When rhombohedral sodium lanthanum iron oxide (NaLa2FeO6) (R-3, no. 148) is calculated with MACE-MPA-0 (machine-learned potential), the volume is 12.9 Å³ per atom. We ran r2SCAN on Mg2Si2P3Bi (C2) and found that its volume is 23.3 Å³ per atom.